First-principles data

1. gas-phase abstraction Al(CH3CH(CH3)O)(CH3)2 + OH → Al(CH3CH(CH3)O)(CH2)(CH3) + H2O: transition-state theory with Eckart tunneling on ωB97M-V//ωB97X-D3(BJ) (remark: in ωB97M-V at 300 °C it's limited by collisions, so only an upper bound; overstated, as the saddle lies below the reactants; the pair may be trapped as a complex) log10 of the rate constant in cm³ molecule⁻¹ s⁻¹ (100 °C, high-pressure limit) -9.2, log10 of the rate constant in cm³ molecule⁻¹ s⁻¹ (200 °C, high-pressure limit) -9.2, log10 of the rate constant in cm³ molecule⁻¹ s⁻¹ (300 °C, high-pressure limit) -9.1, log10 of the rate constant in cm³ molecule⁻¹ s⁻¹ (400 °C, high-pressure limit) -9.1
2. addition reaction MoOF4 + SiH4 → MoH(SiH3O)F4 in the gas phase: transition-state theory with Eckart tunneling on r²SCAN-D4//ωB97X-D3(BJ) (remark: not checked against measurements; may be far slower at low pressure) log10 of the rate constant in cm³ molecule⁻¹ s⁻¹ (100 °C, high-pressure limit) -30.4, log10 of the rate constant in cm³ molecule⁻¹ s⁻¹ (200 °C, high-pressure limit) -26.7, log10 of the rate constant in cm³ molecule⁻¹ s⁻¹ (300 °C, high-pressure limit) -24.2, log10 of the rate constant in cm³ molecule⁻¹ s⁻¹ (400 °C, high-pressure limit) -22.5
3. reaction of NbF5 with HI to form NbF4I and HF in the gas phase: transition-state theory with Eckart tunneling on PW6B95-D3(BJ)//ωB97X-D3(BJ) (remark: the same calculation in ωB97M-V missed its lab check on rates) log10 of the rate constant in cm³ molecule⁻¹ s⁻¹ (100 °C, high-pressure limit) -19.4, log10 of the rate constant in cm³ molecule⁻¹ s⁻¹ (200 °C, high-pressure limit) -18.1, log10 of the rate constant in cm³ molecule⁻¹ s⁻¹ (300 °C, high-pressure limit) -17.1, log10 of the rate constant in cm³ molecule⁻¹ s⁻¹ (400 °C, high-pressure limit) -16.5
4. the gas-phase reaction Al(CH3)3 + cyclo[OSiH2OSiH2OSiH2] → Al(OSiH2OSiH2OSiH2CH3)(CH3)2, second reactant: a molecular model of a siloxane ring of three Si; surface modeled: silica: transition-state theory with Eckart tunneling on ωB97M-V//ωB97X-D3(BJ) (remark: not checked against measurements) log10 of the rate constant in cm³ molecule⁻¹ s⁻¹ (100 °C, high-pressure limit) -19.0, log10 of the rate constant in cm³ molecule⁻¹ s⁻¹ (200 °C, high-pressure limit) -18.1, log10 of the rate constant in cm³ molecule⁻¹ s⁻¹ (300 °C, high-pressure limit) -17.4, log10 of the rate constant in cm³ molecule⁻¹ s⁻¹ (400 °C, high-pressure limit) -17.0
5. vapor-phase conversion of Nb(CH3O)5 and SiH2Cl2 into Nb(CH3O)4Cl and SiH2ClOCH3 by exchange of ligands: transition-state theory with Eckart tunneling on r²SCAN-D4//ωB97X-D3(BJ) (remark: not checked against measurements; a lower saddle may exist; overstated, as the saddle lies below the reactants) log10 of the rate constant in cm³ molecule⁻¹ s⁻¹ (100 °C, high-pressure limit) -14.9, log10 of the rate constant in cm³ molecule⁻¹ s⁻¹ (200 °C, high-pressure limit) -15.2, log10 of the rate constant in cm³ molecule⁻¹ s⁻¹ (300 °C, high-pressure limit) -15.3, log10 of the rate constant in cm³ molecule⁻¹ s⁻¹ (400 °C, high-pressure limit) -15.4
6. the gas-phase ligand exchange TiCl4 + SiH3N(CH3)2 → Ti(N(CH3)2)Cl3 + SiH3Cl: transition-state theory with Eckart tunneling on CCSD(T)//ωB97X-D3(BJ) (remark: not checked against measurements; its basis overbinds saddles with such heavy atoms, so the barrier is probably too low) log10 of the rate constant in cm³ molecule⁻¹ s⁻¹ (100 °C, high-pressure limit) -20.8, log10 of the rate constant in cm³ molecule⁻¹ s⁻¹ (200 °C, high-pressure limit) -19.7, log10 of the rate constant in cm³ molecule⁻¹ s⁻¹ (300 °C, high-pressure limit) -19.0, log10 of the rate constant in cm³ molecule⁻¹ s⁻¹ (400 °C, high-pressure limit) -18.4
7. the gas-phase protolysis SiH(CH3)3 + HI → SiI(CH3)3 + H2: transition-state theory with Eckart tunneling on ωB97M-V//ωB97X-D3(BJ) (remark: this method missed its lab check on rates) log10 of the rate constant in cm³ molecule⁻¹ s⁻¹ (100 °C, high-pressure limit) -30.3, log10 of the rate constant in cm³ molecule⁻¹ s⁻¹ (200 °C, high-pressure limit) -26.6, log10 of the rate constant in cm³ molecule⁻¹ s⁻¹ (300 °C, high-pressure limit) -24.2, log10 of the rate constant in cm³ molecule⁻¹ s⁻¹ (400 °C, high-pressure limit) -22.4
8. the gas-phase protolysis Rh(CH2CHCH2)3 + HCl → Rh(CH2CHCH2)2Cl + CH3CHCH2: transition-state theory with Eckart tunneling on PW6B95-D3(BJ)//ωB97X-D3(BJ) (remark: the same calculation in ωB97M-V missed its lab check on rates) log10 of the rate constant in cm³ molecule⁻¹ s⁻¹ (100 °C, high-pressure limit) -18.8, log10 of the rate constant in cm³ molecule⁻¹ s⁻¹ (200 °C, high-pressure limit) -17.7, log10 of the rate constant in cm³ molecule⁻¹ s⁻¹ (300 °C, high-pressure limit) -17.0, log10 of the rate constant in cm³ molecule⁻¹ s⁻¹ (400 °C, high-pressure limit) -16.5
9. the gas-phase insertion PtCl2(CO)2 + SiF2 → Pt(SiClF2)Cl(CO)2: transition-state theory with Eckart tunneling on r²SCAN-D4//ωB97X-D3(BJ) (remark: the same calculation in ωB97M-V missed its lab check on rates; a lower saddle may exist; overstated, as the saddle lies below the reactants; may be far slower at low pressure) log10 of the rate constant in cm³ molecule⁻¹ s⁻¹ (100 °C, high-pressure limit) -11.0, log10 of the rate constant in cm³ molecule⁻¹ s⁻¹ (200 °C, high-pressure limit) -11.8, log10 of the rate constant in cm³ molecule⁻¹ s⁻¹ (300 °C, high-pressure limit) -12.2, log10 of the rate constant in cm³ molecule⁻¹ s⁻¹ (400 °C, high-pressure limit) -12.5
10. gas-phase reaction HfI4 + B(OH)(OSiH3)2 → Hf(OB(OSiH3)2)I3 + HI, second reactant: a molecular model of boron's hydroxyl; surface modeled: silica: transition-state theory with Eckart tunneling on ωB97M-V//ωB97X-D3(BJ) (remark: not checked against measurements; another of the model's groups binds in the highest saddle, which may lie too low) log10 of the rate constant in cm³ molecule⁻¹ s⁻¹ (100 °C, high-pressure limit) -16.3, log10 of the rate constant in cm³ molecule⁻¹ s⁻¹ (200 °C, high-pressure limit) -16.1, log10 of the rate constant in cm³ molecule⁻¹ s⁻¹ (300 °C, high-pressure limit) -16.0, log10 of the rate constant in cm³ molecule⁻¹ s⁻¹ (400 °C, high-pressure limit) -15.9
11. gas-phase reaction Hf(CH3O)(MeCp)2(CH3) + SiH3OH → Hf(OSiH3)(CH3O)(MeCp)2 + CH4, second reactant: a molecular model of a lone silanol, in its smallest model; surface modeled: silica: transition-state theory with Eckart tunneling on PBE0-D3(BJ)//ωB97X-D3(BJ) (remark: not checked against measurements) log10 of the rate constant in cm³ molecule⁻¹ s⁻¹ (100 °C, high-pressure limit) -20.0, log10 of the rate constant in cm³ molecule⁻¹ s⁻¹ (200 °C, high-pressure limit) -19.4, log10 of the rate constant in cm³ molecule⁻¹ s⁻¹ (300 °C, high-pressure limit) -18.9, log10 of the rate constant in cm³ molecule⁻¹ s⁻¹ (400 °C, high-pressure limit) -18.5
12. the gas-phase protolysis TaI5 + HCl → TaClI4 + HI: transition-state theory with Eckart tunneling on CCSD(T)//ωB97X-D3(BJ) (remark: the same calculation in ωB97M-V missed its lab check on rates; its basis overbinds saddles with such heavy atoms, so the barrier is probably too low) log10 of the rate constant in cm³ molecule⁻¹ s⁻¹ (100 °C, high-pressure limit) -15.8, log10 of the rate constant in cm³ molecule⁻¹ s⁻¹ (200 °C, high-pressure limit) -15.2, log10 of the rate constant in cm³ molecule⁻¹ s⁻¹ (300 °C, high-pressure limit) -14.8, log10 of the rate constant in cm³ molecule⁻¹ s⁻¹ (400 °C, high-pressure limit) -14.5